{"compound": "Au4ScMg2Sr", "space_group": "No. 166", "system": "neutral Va_Sr center, 32 atoms/cell", "method": "r2SCAN", "mean outward shift of the defect site's first shell of neighbours [Å]": -0.015, "largest shift of a host atom [Å]": 0.056}